Computed values

[HSE06 + SOC] Mg0.1875Zn0.8125O/Mg0.375Zn0.625O on ZnO(0001): CBM of Mg0.375Zn0.625O relative to Mg0.1875Zn0.8125O = 0.263 eV, calculated band gap of Mg0.1875Zn0.8125O = 2.86 eV, calculated band gap of Mg0.375Zn0.625O = 3.34 eV
[HSE06 + SOC] GaSb/In0.3125Al0.125Ga0.5625As0.25Sb0.75 heterojunction on a (001) AlAs0.25Sb0.75 substrate: CBM of In0.3125Al0.125Ga0.5625As0.25Sb0.75 relative to GaSb = -0.240 eV, VBM of GaSb relative to In0.3125Al0.125Ga0.5625As0.25Sb0.75 = 0.134 eV, calculated band gap of GaSb = 0.650 eV, calculated band gap of In0.3125Al0.125Ga0.5625As0.25Sb0.75 = 0.544 eV
[HSE06 + SOC] In0.9375Al0.0625As0.875Sb0.125/In0.3125Al0.6875As0.5625Sb0.4375 heterojunction on a (001) GaSb substrate: CBM of In0.3125Al0.6875As0.5625Sb0.4375 relative to In0.9375Al0.0625As0.875Sb0.125 = 0.942 eV, VBM of In0.9375Al0.0625As0.875Sb0.125 relative to In0.3125Al0.6875As0.5625Sb0.4375 = -0.00640 eV, calculated band gap of In0.9375Al0.0625As0.875Sb0.125 = 0.250 eV, calculated band gap of In0.3125Al0.6875As0.5625Sb0.4375 = 1.19 eV
[HSE06 + SOC] In0.1875Al0.8125As/Al0.8125Ga0.1875As0.8125Sb0.1875 heterojunction on a (001) GaAs substrate: CBM of Al0.8125Ga0.1875As0.8125Sb0.1875 relative to In0.1875Al0.8125As = -0.0384 eV, VBM of In0.1875Al0.8125As relative to Al0.8125Ga0.1875As0.8125Sb0.1875 = -0.283 eV, calculated band gap of In0.1875Al0.8125As = 1.85 eV, calculated band gap of Al0.8125Ga0.1875As0.8125Sb0.1875 = 1.53 eV
[HSE06 + SOC] In0.5Al0.5P/AlAs heterojunction on a (001) GaAs substrate: CBM of AlAs relative to In0.5Al0.5P = -0.0114 eV, VBM of In0.5Al0.5P relative to AlAs = -0.217 eV, calculated band gap of In0.5Al0.5P = 2.20 eV, calculated band gap of AlAs = 1.97 eV
[HSE06 + SOC] Si0.09375Ge0.90625/Hg0.375Zn0.625S heterojunction on a (110) Ge substrate (remark: this method failed a lab check: barrier for electrons): CBM of Hg0.375Zn0.625S relative to Si0.09375Ge0.90625 = -0.462 eV
[HSE06 + SOC] ZnTe/Cd0.75Mg0.25S0.5625Se0.4375 heterojunction on a (001) Cd0.75Mg0.25S0.5625Se0.4375 substrate: CBM of Cd0.75Mg0.25S0.5625Se0.4375 relative to ZnTe = -1.25 eV, VBM of ZnTe relative to Cd0.75Mg0.25S0.5625Se0.4375 = 1.42 eV, calculated band gap of ZnTe = 2.02 eV, calculated band gap of Cd0.75Mg0.25S0.5625Se0.4375 = 2.19 eV
[HSE06 + SOC] In0.5Ga0.5P/In0.375Al0.625As0.4375P0.5625 heterojunction on a (001) GaAs substrate: CBM of In0.375Al0.625As0.4375P0.5625 relative to In0.5Ga0.5P = 0.0175 eV, VBM of In0.5Ga0.5P relative to In0.375Al0.625As0.4375P0.5625 = 0.0413 eV, calculated band gap of In0.5Ga0.5P = 1.94 eV, calculated band gap of In0.375Al0.625As0.4375P0.5625 = 2.00 eV
[HSE06 + SOC] InAs0.625Sb0.375/In0.3125Ga0.6875As0.0625Sb0.9375 heterojunction on a (001) InAs0.625Sb0.375 substrate (remark: a layer has next to no gap): CBM of In0.3125Ga0.6875As0.0625Sb0.9375 relative to InAs0.625Sb0.375 = 0.473 eV, VBM of InAs0.625Sb0.375 relative to In0.3125Ga0.6875As0.0625Sb0.9375 = -0.266 eV, calculated band gap of InAs0.625Sb0.375 = 0.00490 eV, calculated band gap of In0.3125Ga0.6875As0.0625Sb0.9375 = 0.212 eV
[HSE06 + SOC] Si/Si0.78125Ge0.1875Sn0.03125 heterojunction on a (001) Si0.75Ge0.25 substrate: CBM of Si0.78125Ge0.1875Sn0.03125 relative to Si = 0.203 eV, VBM of Si relative to Si0.78125Ge0.1875Sn0.03125 = -0.200 eV, calculated band gap of Si = 0.961 eV, calculated band gap of Si0.78125Ge0.1875Sn0.03125 = 0.964 eV
[HSE06 + SOC] Si0.40625Ge0.59375/Si0.84375Ge0.15625 heterojunction on a (001) Si substrate: CBM of Si0.84375Ge0.15625 relative to Si0.40625Ge0.59375 = -0.167 eV, VBM of Si0.40625Ge0.59375 relative to Si0.84375Ge0.15625 = 0.455 eV, calculated band gap of Si0.40625Ge0.59375 = 0.713 eV, calculated band gap of Si0.84375Ge0.15625 = 1.00 eV
[HSE06 + SOC] AlAs0.875Sb0.125/In0.25Al0.5Ga0.25As0.9375Sb0.0625 heterojunction on a (001) GaAs substrate: CBM of In0.25Al0.5Ga0.25As0.9375Sb0.0625 relative to AlAs0.875Sb0.125 = 0.145 eV, VBM of AlAs0.875Sb0.125 relative to In0.25Al0.5Ga0.25As0.9375Sb0.0625 = -0.226 eV, calculated band gap of AlAs0.875Sb0.125 = 1.62 eV, calculated band gap of In0.25Al0.5Ga0.25As0.9375Sb0.0625 = 1.54 eV
[HSE06 + SOC] In0.4375Al0.0625Ga0.5As/GaAs on GaAs(001): CBM of GaAs relative to In0.4375Al0.0625Ga0.5As = 0.252 eV, VBM of In0.4375Al0.0625Ga0.5As relative to GaAs = 0.130 eV, calculated band gap of In0.4375Al0.0625Ga0.5As = 0.922 eV, calculated band gap of GaAs = 1.30 eV
[HSE06 + SOC] Si0.125Ge0.875/In0.5Al0.3125Ga0.1875P heterojunction on a (110) Ge substrate (remark: this method failed a lab check: barrier for electrons): CBM of In0.5Al0.3125Ga0.1875P relative to Si0.125Ge0.875 = 0.302 eV
[HSE06 + SOC] Zn0.1875Cd0.8125Se/Zn0.375Mg0.625S0.1875Se0.8125 on InP(001): CBM of Zn0.375Mg0.625S0.1875Se0.8125 relative to Zn0.1875Cd0.8125Se = 0.937 eV, VBM of Zn0.1875Cd0.8125Se relative to Zn0.375Mg0.625S0.1875Se0.8125 = 0.576 eV, calculated band gap of Zn0.1875Cd0.8125Se = 1.46 eV, calculated band gap of Zn0.375Mg0.625S0.1875Se0.8125 = 2.97 eV
[HSE06 + SOC] Zn0.0625Mg0.9375S0.75Se0.25/MgS heterojunction on a (001) ZnSe substrate: CBM of MgS relative to Zn0.0625Mg0.9375S0.75Se0.25 = 0.137 eV, VBM of Zn0.0625Mg0.9375S0.75Se0.25 relative to MgS = 0.455 eV, calculated band gap of Zn0.0625Mg0.9375S0.75Se0.25 = 3.95 eV, calculated band gap of MgS = 4.54 eV
[HSE06 + SOC] Zn0.5625Mg0.4375S0.6875Se0.3125/Ge heterojunction on a (110) Ge substrate (remark: this method failed a lab check: barrier for electrons): CBM of Ge relative to Zn0.5625Mg0.4375S0.6875Se0.3125 = -0.145 eV
[a dielectric-dependent hybrid + SOC] SrTiO3/YInO3 on YInO3(001) (remark: this method failed a lab check: barrier for electrons): CBM of YInO3 relative to SrTiO3 = 1.23 eV
[HSE06 + SOC] Zn0.125Cd0.875Se/CdS0.3125Se0.6875 heterojunction on a (110) GaSb substrate: CBM of CdS0.3125Se0.6875 relative to Zn0.125Cd0.875Se = -0.0322 eV, VBM of Zn0.125Cd0.875Se relative to CdS0.3125Se0.6875 = 0.109 eV, calculated band gap of Zn0.125Cd0.875Se = 1.40 eV, calculated band gap of CdS0.3125Se0.6875 = 1.47 eV
[HSE06 + SOC] GaAs/In0.375Al0.125Ga0.5As heterojunction on a (001) GaAs substrate: CBM of In0.375Al0.125Ga0.5As relative to GaAs = -0.150 eV, VBM of GaAs relative to In0.375Al0.125Ga0.5As = -0.0889 eV, calculated band gap of GaAs = 1.30 eV, calculated band gap of In0.375Al0.125Ga0.5As = 1.07 eV
[HSE06 + SOC] Zn0.1875Mg0.8125Se0.625Te0.375/GaSb heterojunction on a (110) GaSb substrate (remark: this method failed a lab check: barrier for electrons): CBM of GaSb relative to Zn0.1875Mg0.8125Se0.625Te0.375 = -0.252 eV
[a dielectric-dependent hybrid + SOC] β-Al0.25In0.5Ga1.25O3/β-In0.25Ga1.75O3 heterojunction on a (001) β-In0.5Ga1.5O3 substrate: CBM of β-In0.25Ga1.75O3 relative to β-Al0.25In0.5Ga1.25O3 = -0.0777 eV, calculated band gap of β-Al0.25In0.5Ga1.25O3 = 4.47 eV, calculated band gap of β-In0.25Ga1.75O3 = 4.50 eV
[HSE06 + SOC] GaAs/Al0.6875Ga0.3125As0.375P0.625 heterojunction on a (001) GaAs substrate: CBM of Al0.6875Ga0.3125As0.375P0.625 relative to GaAs = -0.0241 eV, VBM of GaAs relative to Al0.6875Ga0.3125As0.375P0.625 = 0.580 eV, calculated band gap of GaAs = 1.30 eV, calculated band gap of Al0.6875Ga0.3125As0.375P0.625 = 1.86 eV
[HSE06 + SOC] CdSe/CdS0.5Se0.5 heterojunction on a (001) ZnTe substrate: CBM of CdS0.5Se0.5 relative to CdSe = 0.0540 eV, VBM of CdSe relative to CdS0.5Se0.5 = 0.194 eV, calculated band gap of CdSe = 1.38 eV, calculated band gap of CdS0.5Se0.5 = 1.63 eV
[a dielectric-dependent hybrid + SOC] SrTiO3/PbSn0.5Ti0.5O3 on SrTiO3(001) (remark: this method failed a lab check: barrier for electrons): CBM of PbSn0.5Ti0.5O3 relative to SrTiO3 = 0.315 eV
[HSE06 + SOC] In0.0625Ga0.9375As/AlAs0.75Sb0.25 heterojunction on a (110) AlAs0.9375P0.0625 substrate: CBM of AlAs0.75Sb0.25 relative to In0.0625Ga0.9375As = -0.0242 eV, VBM of In0.0625Ga0.9375As relative to AlAs0.75Sb0.25 = 0.0920 eV, calculated band gap of In0.0625Ga0.9375As = 1.20 eV, calculated band gap of AlAs0.75Sb0.25 = 1.27 eV
[HSE06 + SOC] Hg0.25Mg0.75S0.375Se0.3125Te0.3125/In0.1875Al0.8125As0.25Sb0.75 heterojunction on a (110) GaSb substrate (remark: this method failed a lab check: barrier for electrons): CBM of In0.1875Al0.8125As0.25Sb0.75 relative to Hg0.25Mg0.75S0.375Se0.3125Te0.3125 = 0.816 eV
[HSE06 + SOC] AlSb/InAs0.75Sb0.25 heterojunction on a (001) GaSb substrate: CBM of InAs0.75Sb0.25 relative to AlSb = -1.32 eV, VBM of AlSb relative to InAs0.75Sb0.25 = -0.0739 eV, calculated band gap of AlSb = 1.46 eV, calculated band gap of InAs0.75Sb0.25 = 0.0587 eV
[HSE06 + SOC] GaAs0.75Sb0.25/In0.125Al0.125Ga0.75As heterojunction on a (001) GaAs substrate: CBM of In0.125Al0.125Ga0.75As relative to GaAs0.75Sb0.25 = -0.0483 eV, VBM of GaAs0.75Sb0.25 relative to In0.125Al0.125Ga0.75As = 0.387 eV, calculated band gap of GaAs0.75Sb0.25 = 0.941 eV, calculated band gap of In0.125Al0.125Ga0.75As = 1.28 eV
[HSE06 + SOC] MgS0.875Se0.125/Zn0.3125Cd0.6875S0.9375Se0.0625 heterojunction on a (001) GaAs substrate: CBM of Zn0.3125Cd0.6875S0.9375Se0.0625 relative to MgS0.875Se0.125 = -1.15 eV, VBM of MgS0.875Se0.125 relative to Zn0.3125Cd0.6875S0.9375Se0.0625 = -0.824 eV, calculated band gap of MgS0.875Se0.125 = 4.23 eV, calculated band gap of Zn0.3125Cd0.6875S0.9375Se0.0625 = 2.26 eV
[a dielectric-dependent hybrid + SOC] Ba0.5Pb0.5HfO3/PbSnO3 heterojunction on a (001) PbSnO3 substrate (remark: this method failed a lab check: barrier for electrons): CBM of PbSnO3 relative to Ba0.5Pb0.5HfO3 = -0.926 eV
[HSE06 + SOC] In0.125Al0.75Ga0.125As/In0.125Al0.125Ga0.75As0.0625P0.9375 heterojunction on a (001) GaAs substrate: CBM of In0.125Al0.125Ga0.75As0.0625P0.9375 relative to In0.125Al0.75Ga0.125As = -0.0786 eV, VBM of In0.125Al0.75Ga0.125As relative to In0.125Al0.125Ga0.75As0.0625P0.9375 = 0.0249 eV, calculated band gap of In0.125Al0.75Ga0.125As = 1.87 eV, calculated band gap of In0.125Al0.125Ga0.75As0.0625P0.9375 = 1.81 eV